At the MACE-MPA-0 (machine-learned potential) level, Pb substituting for Al (site 1 of 3) in Al3GaO6 [Cm] (1 in 9) shows a substitution energy E_sub of 6.53 eV.
At the DFT (LDA) level, the Bi_Si defect (site 1 of 3) in monoclinic SnSiGe2 [No. 6] (on 1 of 6 sublattice sites) (remark: doubtful) shows a substitution energy E_sub of 0.90 eV.
At the PET-MAD-S 1.6 (machine-learned potential) level, the Zn_Al defect (site 4 of 5) in trigonal WMoAl10 [No. 149] (on 1 of 30 sublattice sites) shows a substitution energy E_sub of 0.64 eV.
At the DFT-PBE level, the C_N defect (next to 1 Mo and 2 W) in triclinic WMo2AlN4 [No. 1] (on 1 of 12 sublattice sites) shows a substitution energy E_sub of 1.15 eV.
According to DFT-PBE, Br substituting for S in HfSnSSe3 [P3m1] (1 in 4) (remark: doubtful: it includes the strain energy of another functional's geometry) has a substitution energy E_sub of -0.24 eV.
At the optB88-vdW level, Mo substituting for V in Zr3VC4 [Pm-3m] (1 in 4) (remark: doubtful: it includes the strain energy of another functional's geometry) shows a substitution energy E_sub of 0.22 eV.
At the revPBE level, the K_Sr defect in tetragonal Sr2HfZrO6 [No. 87] (on 1 of 8 sublattice sites) (remark: doubtful: it includes the strain energy of another functional's geometry) shows a substitution energy E_sub of 4.25 eV.
According to PET-OMat-S (machine-learned potential), Sr substituting for Na in monoclinic NaOH [P21/m] (1 in 16) (remark: doubtful) has a substitution energy E_sub of -1.60 eV.
According to PBE+D3(BJ), the In_Cd defect in trigonal AuCdSn2 [No. 164] (on 1 of 9 sublattice sites) (remark: doubtful: it includes the strain energy of another functional's geometry) has a substitution energy E_sub of 0.03 eV.
At the DFT-PBEsol level, Zn substituting for La in Ba2LaSbO6 [R-3] (1 in 4) shows a substitution energy E_sub of 7.32 eV.
At the PET-OMat-S (machine-learned potential) level, Li substituting for Zn (site 2 of 2) in Zn3P2S8 [P-4n2] (1 in 6) shows a substitution energy E_sub of -0.20 eV.
According to PET-OMAD-S (machine-learned potential), the Pb_Ag defect in trigonal LaAgZnAs2 [No. 156] (on 1 of 6 sublattice sites) has a substitution energy E_sub of 1.41 eV.
According to DFT-r2SCAN, Mn substituting for Y in YF3 [Pm-3m] (1 in 8) (remark: doubtful) has a substitution energy E_sub of 7.41 eV.
According to optB86b-vdW, the As_Si defect in tetragonal HfCoNiSi2 [No. 119] (on 1 of 10 sublattice sites) (remark: doubtful: it includes the strain energy of another functional's geometry) has a substitution energy E_sub of 0.69 eV.
According to DFT-PBEsol, the Li_Cd defect in pyrochlore Cd2Ta2O7 (on 1 of 8 sublattice sites) has a substitution energy E_sub of 0.47 eV.
According to MACE-MPA-0 (machine-learned potential), the Cu_Zn defect (site 5 of 5) in monoclinic ZnS [No. 8] (on 1 of 15 sublattice sites) has a substitution energy E_sub of 1.54 eV.
According to optB88-vdW, the Nb_W defect (next to 6 S) in hexagonal WSSe [No. 187] (on 1 of 8 sublattice sites) (remark: doubtful: it includes the strain energy of another functional's geometry) has a substitution energy E_sub of -0.96 eV.
According to DFT-PBEsol, the P_N defect in 3C-AlN (on 1 of 27 sublattice sites) has a substitution energy E_sub of 4.35 eV.
At the SevenNet-l3i5 (machine-learned potential) level, the S_N defect in hexagonal TaNbN2 [No. 187] (on 1 of 24 sublattice sites) shows a substitution energy E_sub of 1.54 eV.
According to SevenNet-0 (machine-learned potential), Te substituting for Sb in Ga3PAsSb [P3m1] (1 in 4) has a substitution energy E_sub of -0.38 eV.
At the PBE+D3(BJ) level, the Na_Cs defect in cubic CsRb3H4 [No. 221] (on 1 of 4 sublattice sites) (remark: doubtful: it includes the strain energy of another functional's geometry) shows a substitution energy E_sub of 0.49 eV.
At the DFT-PBE level, the Y_Zr defect in rutile-type ZrO2 (on 1 of 8 sublattice sites) (remark: doubtful: it includes the strain energy of another functional's geometry) shows a substitution energy E_sub of 2.23 eV.
At the DFT (LDA) level, the In_Si defect in monoclinic Ge3Si [No. 12] (+1% (11-20) epitaxial strain, dopant fraction 1/8) shows a substitution energy E_sub of 0.52 eV.
At the DFT-PBE level, the Y_Ca defect (next to 1 Ca, 12 Mg and 3 Sr) in trigonal SrCa3Mg8 [No. 156] (on 1 of 9 sublattice sites) shows a substitution energy E_sub of 0.20 eV.
According to DFT-PBEsol, the B_Si defect in α-cristobalite SiO2 [No. 92] (on 1 of 8 sublattice sites) (remark: doubtful: it includes the strain energy of another functional's geometry) has a substitution energy E_sub of 3.61 eV.
At the SevenNet-0 (machine-learned potential) level, the P_As defect in tetragonal TaAs [No. 109] (on 1 of 18 sublattice sites) shows a substitution energy E_sub of -0.77 eV.
At the MACE-MPA-0 (machine-learned potential) level, the Bi_Cd defect in tetragonal CdAl2S4 [No. 141] (on 1 of 4 sublattice sites) shows a substitution energy E_sub of 2.12 eV.
At the PET-MAD-S 1.6+D3(BJ) (machine-learned potential) level, the N_S defect in 2H-WS2 [No. 194] (+2% (0001) epitaxial strain, dopant fraction 1/16) shows a substitution energy E_sub of 1.65 eV.
At the DFT-r2SCAN level, O substituting for N (3-fold site) in GaB2N3 [Imm2] (1 in 15) shows a substitution energy E_sub of 0.69 eV.
At the SevenNet-0 (machine-learned potential) level, Mn substituting for Nb in ZrNbC2 [R-3m] (1 in 7) shows a substitution energy E_sub of 2.61 eV.
According to DFT-PBEsol, the Ti_In defect (next to 2 As and 2 Sb) in orthorhombic In2Al2AsSb3 [No. 25] (on 1 of 8 sublattice sites) has a substitution energy E_sub of 0.67 eV.
At the DFT-PBE level, the Y_Sr defect in tetragonal SrTiO3 [No. 123] (+1% (001) epitaxial strain, dopant fraction 1/6) shows a substitution energy E_sub of -0.27 eV.